Simulation summary

Within r2SCAN+rVV10, a shorted capacitor of wurtzite Ga0.67Sc0.33N (0001) between Ti(0001) electrodes (8 cation planes thick, ordered alloy with zigzag chains of the rarer cation, hcp Ti strained to fit the film, single domain, planes counted from the interface that the polarization points away from) (remark: not checked against measurements; an electrode reconstructed; an interface reacted) is found to have an out-of-plane polar displacement of cations relative to anions in cation layer 7 of 0.66 Å and an out-of-plane polar displacement of cations relative to anions in cation layer 8 of -0.07 Å.